crystal	symmetry	case	functional	remark	result
HCOOH on 1 ML H-capped Si(110) (one H atop each top Si)	-	molecular adsorbate, areal density 0.80 nm⁻²	r2SCAN+rVV10	not checked against measurements; at best metastable, as a reacted form is lower in r2SCAN+rVV10	Ead (negative values indicate attraction to the surface) -0.22 eV
methyl-functionalized amorphous SiO2 (model of SiOCH) with 2.8 Si-CH3/nm² and 1.4 OH/nm²	-	reaction O-H* + AlHMe2 → O-AlHMe* + CH4 (AlHMe2 = hydridodimethylaluminium), simulation cell cross-section 1.45 nm²	rev-vdW-DF2//r2SCAN+rVV10	not checked against measurements; one patch of a glass that a learned potential made; the slab may have a lower form	E(adsorbed products) − E(separated reactants) -2.16 eV; overall reaction energy, separated reactants to separated products -2.00 eV; gaseous product desorption energy 0.16 eV
rhombohedral Cu2 Ga1 Sr1	R-3m	at the r2SCAN equilibrium geometry	LAK + Boltzmann transport with a constant mean free path	the same calculation in r2SCAN missed its lab check; the mean Hall coefficient's sign depends on the scattering that is assumed; so anisotropic that a polycrystal's value can lie far from the mean	weak-field ordinary Hall coefficient at 295 K with the magnetic field along the a axis 0.622 ×10⁻¹⁰ m³/C; low-field ordinary Hall coeff. (295 K, B ∥ c, n-type negative) 2.33 ×10⁻¹⁰ m³/C; orientation-averaged normal Hall coefficient at 295 K (low field, negative for n-type conduction) 1.19 ×10⁻¹⁰ m³/C
wurtzite AlN	-	Pb at the Al position (Pb_Al), defect charge +1, concentration 1e20 cm⁻³, carrier-phonon scattering not included	HSE06 (partly with r2SCAN force constants) + T-matrix and Boltzmann transport	the same calculation in r2SCAN missed its lab check on dopants that give free carriers; the defect's scattering is probably a little low; from a small supercell, whose images affect the defect strongly	average phonon-defect scattering rate at 2 THz due to force-constant changes only 0.12 ns⁻¹; average phonon-defect scattering rate at 3 THz due to force-constant changes only 0.78 ns⁻¹; average phonon-defect scattering rate at 4 THz due to force-constant changes only 3.1 ns⁻¹; average phonon-defect scattering rate at 6 THz due to force-constant changes only 47 ns⁻¹; average phonon-defect scattering rate at 8 THz due to force-constant changes only 73 ns⁻¹; average phonon-defect scattering rate at 12 THz due to force-constant changes only 27 ns⁻¹
gas-phase reaction TiCp2Cl2 + H2 → TiCp2HCl + HCl	-	-	ωB97M-V//PBE0-D3(BJ)	not checked against measurements	molar enthalpy of reaction, Δ_rH_m, at 298 K 95.9 kJ/mol; ΔrG (298 K, 1 bar) 86 kJ/mol; ΔrG (500 K, 1 bar) 79 kJ/mol; ΔrG (700 K, 1 bar) 74 kJ/mol
hexagonal Ru	P63/mmc	vacancy-mediated jump of one Pt solute atom into an adjacent vacant Ru site, jump vector (1, 1, 0) in fractional coordinates, jump length 2.7 Å	r2SCAN + a wind-force scattering model	this method missed its lab check; its sign is often wrong in transition metals	wind effective charge–resistivity product K for current along the hop direction (negative if the atom is pushed with the electrons) -29 μΩ-cm
cubic Al1 Rh1	Pm-3m	chlorine trapped by the rhodium vacancy, Cl coordinated by 8 Al and 5 Rh, vacancy formation energy included, Cl referenced to Cl2 gas and removed Rh to elemental Rh	RPBE on rescaled r2SCAN geometries	not checked against measurements	solution energy without ZPE correction 4.61 eV; energy of dissolution (r2SCAN ZPVE included) 4.62 eV
wurtzite ZnO doped with 16.7% Mg on the cation sites	-	film orientation (0001), biaxial strain +3%, one Zn40Mg8O48 SQS, switching path: uniform, via layered hexagonal	LDA	-	Psp (half the switching charge along c) 72.6 μC/cm2
monoclinic Al1 Cu1	C2/m	Al vacancy (V_Al), the 4i Al position whose shortest interatomic distance is 2.50 Å, to Cu, lattice parameter β = 125°	LAK + defect scattering theory	not checked against measurements	direction-averaged residual resistivity per atomic percent in the dilute limit 9.57 μΩ cm per at.%
a-InGaZnO4 at a low density of 5.53 g/cm³	-	O atom (bonded to 3 In and 1 Zn; 3.71 Å from the defect) at interstitial H (charge -1; as H on metal; nearest metals In at 1.8 Å, In at 2.1 Å, Zn at 2.9 Å, In at 3.4 Å and In at 3.5 Å)	r2SCAN	not checked against measurements; a learned potential made the glass; usually not the lowest form at this charge; without the cell's charged background, about 0.2 eV higher per unit of positive charge; with the core hole its sign may differ	initial-state chemical shift of the O 1s binding energy from its mean in the defect-free film -0.45 eV; initial-state ΔBE(O 1s) vs. the same atom without the defect -0.09 eV
amorphous In-Ga-Zn oxide (In:Ga:Zn = 3:1:2)	-	O atom (of a hydroxyl; neighbours In at 2.21 Å (which has 6 O), In at 2.21 Å (5 O), In at 2.21 Å (6 O); H at 0.999 Å; 1.0 Å from the defect) at interstitial H (charge +1; as a hydroxyl; nearest metals Ga at 2.4 Å, In at 2.6 Å, In at 2.6 Å, Zn at 2.7 Å and In at 2.8 Å)	r2SCAN ΔSCF	a learned potential made the glass; without the cell's charged background, about 0.2 eV higher per unit of positive charge	O 1s chemical shift in binding energy, referenced to the average of all O sites in the defect-free film 1.23 eV
COH on the (111) surface of rhodium precovered with 6.0 oxygen atoms per nm²	-	cell cross-section 1.01 nm^2	rev-vdW-DF2	-	shortest interfacial C–Rh bond, adsorbate C to surface Rh 1.97 Å; C–O bond distance in the adsorbate 1.32 Å; O–H bond distance in the adsorbate 0.98 Å
product complex of the gas-phase reaction Si(CH3)3(NHSi(CH3)3) + Si(OH)2(OSiH3)2 → Si(CH3)3(OSi(OH)(OSiH3)2) + Si(CH3)3(NH2)	-	singlet; second reactant: a molecular model of a geminal silanol; surface modeled: silica	PBE0-D3(BJ)//ωB97X-D3(BJ)	not checked against measurements	ΔH_298 with respect to the isolated reactants -104.4 kJ/mol
vapor-phase elimination of atomic Cl from HfCl2(OH) to give HfCl(OH)	-	-	ωB97M-V//ωB97X-D3(BJ)	not checked against measurements; the spin-orbit correction may lower a closed shell slightly too much	bond dissociation energy at 0 K 5.04 eV
cubic Ga1 Li2 Pt1	F-43m	-	TASK	not checked against measurements	Fermi surface area (both spin channels included) 35.1 Å⁻²; average carrier speed at the Fermi level 10.7 ×10⁵ m/s; DOS at EF 0.305 states/(eV atom)
gas-phase reaction RuOF → RuO + F	-	-	a collision-limit estimate on r2SCAN-D4//PBE0-D3(BJ) with Lindemann falloff	not checked against measurements; a ground state's spin is unsure; spin-orbit coupling is treated only roughly; the products need a change of spin	lg(k_upper / s⁻¹) at 300 °C, 100 Pa of N2 -30.0